Simulation summary

In₂Au₃ in P3̄m1, trigonal; RPA@r2SCAN; formation energy per atom: -0.15 eV per atom